{"compound": "Ba2Pd2P2H(100)", "space_group": "P21, monoclinic", "method": "r²SCAN", "E_surf [J/m²]": 0.49}
{"compound": "BaLa2In3(001)", "space_group": "P4/mmm, tetragonal", "system": "alternate slab termination", "method": "GGA-PBE", "E_surf [J/m²]": 0.65}
{"compound": "PbAuSe3(101)", "space_group": "I4/mcm, tetragonal", "method": "r2SCAN+rVV10", "remark": "perhaps lowered by a distortion", "E_surf [J/m²]": 0.45}
{"compound": "LaRuPO(001)", "space_group": "P4/nmm, tetragonal", "method": "GGA-PBE", "E_surf [J/m²]": 1.10}
{"compound": "niobium diphosphide(041)", "space_group": "Cmc21, orthorhombic", "method": "r²SCAN", "E_surf [J/m²]": 1.47}
{"compound": "K2Cu3Se3(001)", "space_group": "P4/nmm, tetragonal", "method": "GGA-PBE", "E_surf [J/m²]": 0.06}
{"compound": "Au3InBi(101)", "space_group": "Cc, monoclinic", "method": "r2SCAN+rVV10", "E_surf [J/m²]": 0.73}
{"compound": "BaLa2Au3Ge3(0001)", "space_group": "P-6m2, hexagonal", "system": "alternate slab termination", "method": "GGA-PBE", "E_surf [J/m²]": 0.87}
{"compound": "BaPdSb(10-12)", "space_group": "P63/mmc, hexagonal", "method": "r²SCAN", "E_surf [J/m²]": 0.65}
{"compound": "ruthenium monoboride(10-12)", "space_group": "P63/mmc, hexagonal", "method": "GGA-PBE", "E_surf [J/m²]": 2.07}
{"compound": "ScCuGe(11-21)", "space_group": "P-62m, hexagonal", "method": "r²SCAN", "E_surf [J/m²]": 1.48}
{"compound": "NiPtGe(100)", "space_group": "Pnma, orthorhombic", "system": "spin-paired calculation", "method": "r²SCAN", "E_surf [J/m²]": 1.39}
{"compound": "CaPtAl4Si2(10-14)", "space_group": "R-3m, rhombohedral", "method": "r²SCAN", "E_surf [J/m²]": 0.99}
{"compound": "Ho2RhSi3", "space_group": "P63/mmc", "system": "(11-22) surface", "method": "r²SCAN", "E_surf [J/m²]": 1.52}
{"compound": "rammelsbergite (nickel diarsenide)", "space_group": "Pnnm, orthorhombic", "system": "(101) facet, spin-paired calculation", "method": "GGA-PBE", "E_surf [J/m²]": 0.59}
{"compound": "RhPtGe(001)", "space_group": "Pnma, orthorhombic", "method": "r²SCAN", "E_surf [J/m²]": 1.56}